Simulation summary

Within r²SCAN+rVV10, La₄BiSe₂S (Imma) is found to have a calculated band gap including spin-orbit coupling of 0.00 eV.
Within r²SCAN, hafnium rhodium germanide (HfRhGe₂) (Pbam) is found to have a calculated band gap including spin-orbit coupling of 0.00 eV.
BaTeSe (Imm2) was studied in HSE, where its calculated band gap including spin-orbit coupling equals 0.00 eV.
the W-Rh-Ir compound W₂RhIr (Pmm2) was studied in r²SCAN, where its calculated band gap including spin-orbit coupling equals 0.00 eV.
Within r²SCAN, the La-Ir-Zn compound LaIr₂Zn₃ (P6/mmm) is found to have a calculated band gap including spin-orbit coupling of 0.00 eV.
Within HSE, palladium tin telluride (Pd₈SnTe₂) (C2/m) is found to have a calculated band gap including spin-orbit coupling of 0.00 eV.
Within r²SCAN, ScHfNiPt (F-43m) is found to have a calculated band gap including spin-orbit coupling of 0.00 eV.
Within r²SCAN, NbW4 (C2/m) is found to have a calculated band gap including spin-orbit coupling of 0.00 eV.
potassium palladium neptunium sulfide (K₂Pd₂NpS₄) (C2/m) was studied in r²SCAN, where its calculated band gap including spin-orbit coupling equals 0.00 eV.
Within r²SCAN, Sr2IrPtZn6 (Fm-3m) is found to have a calculated band gap including spin-orbit coupling of 0.00 eV.
Within r²SCAN, the Y-Pt-Ag compound Y₆Pt₅Ag (Immm) is found to have a calculated band gap including spin-orbit coupling of 0.00 eV.
Ge₂Sb₂Se₅ (P-3m1) was studied in HSE, where its calculated band gap including spin-orbit coupling equals 0.00 eV.
Within r²SCAN, the Ti-Pd-Au compound Ti₃Pd₄Au (Pmma) is found to have a calculated band gap including spin-orbit coupling of 0.00 eV.
Within r²SCAN, the Sr-Rh-Zn-Sn compound SrRhZnSn₂ (P4/nmm) is found to have a calculated band gap including spin-orbit coupling of 0.00 eV.
Hf3Pd4As4 (Pm) was studied in HSE, where its calculated band gap including spin-orbit coupling equals 0.00 eV.
the Ir-Pt-Sn compound IrPtSn₂ (P-3m1) was studied in r²SCAN, where its calculated band gap including spin-orbit coupling equals 0.00 eV.
Within r²SCAN, lanthanum iridium copper antimonide (La₂Ir₃CuSb₄) (P-4m2) is found to have a calculated band gap including spin-orbit coupling of 0.00 eV.
the Mg-Ti-Pt-Zn compound MgTiPt₄Zn₂ (P4/mmm) was studied in r²SCAN, where its calculated band gap including spin-orbit coupling equals 0.00 eV.
Within r²SCAN, zirconium tungsten ruthenium boride (Zr₂WRu₅B₂) (P4/mbm) is found to have a calculated band gap including spin-orbit coupling of 0.00 eV.
Within r²SCAN, VW2Mo2 (C2/m) is found to have a calculated band gap including spin-orbit coupling of 0.00 eV.
palladium tin antimonide (Pd₁₄SnSb) (P4/mmm) was studied in r²SCAN, where its calculated band gap including spin-orbit coupling equals 0.00 eV.
lanthanum rhodium platinum germanide (La₂RhPt₃Ge₄) (P-4m2) was studied in r²SCAN, where its calculated band gap including spin-orbit coupling equals 0.00 eV.
barium magnesium tin oxide (Ba₄MgSn₃O₁₂) (Im-3m) was studied in r²SCAN, where its calculated band gap including spin-orbit coupling equals 0.00 eV.
Within r²SCAN, BaRh2Sn3 (Cmcm) is found to have a calculated band gap including spin-orbit coupling of 0.00 eV.